First-principles data

formula & symmetry & system & theory & remark & calculated band gap [eV] & measured \\
\hline
monoclinic RhBi2 & - & - & DFT-HSE06 & - & 0.00 & RhBi2 (phase not stated): band gap 0 eV (a metal, no gap) \\
Lu2HgF8 & Ama2 & - & DFT-HSE06 & - & 5.23 & - \\
Cs2FeCrS4 & C2 & - & r2SCAN+rVV10 & - & 0.70 & - \\
SnP2Se2S4 & P1 & - & DD-RSH-CAM with spin-orbit coupling & - & 1.84 & - \\
BOF & P63 & - & DFT-HSE06 & - & 10.83 & - \\
KCaH3 & Pnma & - & DFT-HSE06 & - & 4.54 & - \\
SrCuNpN3 & Cmcm & - & DFT-r2SCAN & - & 0.79 & - \\
ErWSi3 & P63/mmc & - & DFT-r2SCAN & 4f levels left out & 0.00 & - \\
CsLaS2 & R-3m & - & HSEsol & - & 3.21 & - \\
hexagonal LiZnSb & P63mc & - & DFT-HSE06 & - & 1.03 & - \\
Sb2O5 & C2/c & - & DFT-HSE06 & - & 2.40 & Sb2O5 (phase not stated): band gap 3.0 eV (anodic passive film on the metal) \\
Rb2Li3InTe4 & C222 & - & DFT-PBE & - & 1.42 & - \\
UTc2B6 & R-3m & - & DFT-r2SCAN & - & 0.00 & - \\
Rb3CuSnO5 & P21/m & - & DFT-HSE06 & - & 2.82 & - \\
K2PdAs2 & Cmcm & - & DFT-HSE06 & - & 1.53 & - \\
KRh2SiP & Pnma & - & DFT-HSE06 & - & 0.00 & - \\
CeThN3 & C2/m & - & DFT-HSE06 & - & 1.18 & - \\
K3VF5 & P63/mcm & - & r2SCAN+U & - & 3.67 & - \\
Ba2BiO2(AsO4) & Amm2 & - & DFT-HSE06 & - & 2.34 & - \\
ScB2CO6 & P1 & - & DFT-HSE06 & - & 4.76 & - \\
LuOCl & R-3m & - & an optimally tuned hybrid with spin-orbit coupling & - & 7.88 & - \\
HP-Bi2O3 & P31c & - & DFT-HSE06 & - & 2.63 & Bi2O3 (P21/c): band gap 2.8 eV (approximate) \\
CsLiMn2Sb2 & I4mm & - & DFT-HSE06 & - & 1.19 & - \\
LiAlGeO4 & R3 & start: r²SCAN & GW (G₀W₀@r2SCAN) & - & 7.45 & - \\